When In₃Pd₂NiY₃ (space group P6̄2m, no. 189) is calculated with DFT-r2SCAN, the dip position in the reflection spectrum is 660 nm and the reflectivity at the dip is 47 %.

We ran DFT-r2SCAN on AuNi₂Sc (space group P4/mmm, no. 123) and found that its dip position in the reflection spectrum is 430 nm and its reflectivity at the dip is 56 %.

When PtRu₅Zr₆ (space group Immm, no. 71) is calculated with DFT-r2SCAN, the dip position in the reflection spectrum is 520 nm and the reflectivity at the dip is 45 %.

We ran DFT-r2SCAN on AuAg₂Ba (space group R3m, no. 160) and found that its dip position in the reflection spectrum is 420 nm and its reflectivity at the dip is 42 %.

When LaAsSe (space group I4/mmm, no. 139) is calculated with r²SCAN+rVV10, the dip position in the reflection spectrum is 510 nm and the reflectivity at the dip is 17 %.

We ran DFT-r2SCAN on In₄AgNi (space group P4/mmm, no. 123) and found that its dip position in the reflection spectrum is 670 nm and its reflectivity at the dip is 57 %.

When Zn₈Cu₄Hf (space group I4/mmm, no. 139) is calculated with DFT-r2SCAN, the dip position in the reflection spectrum is 460 nm and the reflectivity at the dip is 48 %.

We ran DFT-r2SCAN on FeTi₂Zr (space group P4/mmm, no. 123) and found that its dip position in the reflection spectrum is 410 nm and its reflectivity at the dip is 53 %.

We ran DFT-r2SCAN on CuCaAs₂ (space group Pnma, no. 62) and found that its dip position in the reflection spectrum is 670 nm and its reflectivity at the dip is 31 %.

We ran DFT-r2SCAN on InMo₂Ti₃ (space group P4/mmm, no. 123) and found that its dip position in the reflection spectrum is 410 nm and its reflectivity at the dip is 50 %.

When Ti2Fe2Ni2GaAl (space group P-4m2) is calculated with DFT-r2SCAN, the dip position in the reflection spectrum is 460 nm and the reflectivity at the dip is 48 %.

When AuSc₄AsTe₂ (space group P2/m, no. 10) is calculated with DFT-r2SCAN, the dip position in the reflection spectrum is 750 nm and the reflectivity at the dip is 31 %.

When AlGa₃Cu₄Y₂ (space group P4̄m2, no. 115) is calculated with DFT-r2SCAN, the dip position in the reflection spectrum is 520 nm and the reflectivity at the dip is 39 %.

We ran DFT-r2SCAN on Ga₂Ir₂Y (space group I4/mmm, no. 139) and found that its dip position in the reflection spectrum is 440 nm and its reflectivity at the dip is 51 %.

We ran DFT-r2SCAN on AuTi₂C (space group R3̄m, no. 166) and found that its dip position in the reflection spectrum is 620 nm and its reflectivity at the dip is 36 %.

When NiTiSrP₂ (space group I4̄m2, no. 119) is calculated with DFT-r2SCAN, the dip position in the reflection spectrum is 690 nm and the reflectivity at the dip is 34 %.

We ran DFT-r2SCAN on Ru₂SrSb₂ (space group I4/mmm, no. 139) and found that its dip position in the reflection spectrum is 440 nm and its reflectivity at the dip is 34 %.

When AlZnHf₄C₂ (space group P6̄m2, no. 187) is calculated with DFT-r2SCAN, the dip position in the reflection spectrum is 490 nm and the reflectivity at the dip is 37 %.

We ran DFT-r2SCAN on SnCu₆Y₁₂ (space group Im3̄, no. 204) and found that its dip position in the reflection spectrum is 650 nm and its reflectivity at the dip is 50 %.

We ran DFT-r2SCAN on CuPdSrSbAs (space group P4/nmm, no. 129) and found that its dip position in the reflection spectrum is 510 nm and its reflectivity at the dip is 20 %.

We ran DFT-r2SCAN on Mn2Co2NiRhGa2 (space group P-4m2) and found that its dip position in the reflection spectrum is 460 nm and its reflectivity at the dip is 46 %.

When VCr4Al (space group F-43m) is calculated with DFT-r2SCAN, the dip position in the reflection spectrum is 620 nm and the reflectivity at the dip is 65 %.

We ran DFT-r2SCAN on Mg2Ni7Al12 (space group P-6) and found that its dip position in the reflection spectrum is 520 nm and its reflectivity at the dip is 51 %.

We ran DFT-r2SCAN on Cd2Re2O7 (space group Fd-3m) and found that its dip position in the reflection spectrum is 560 nm and its reflectivity at the dip is 10 %.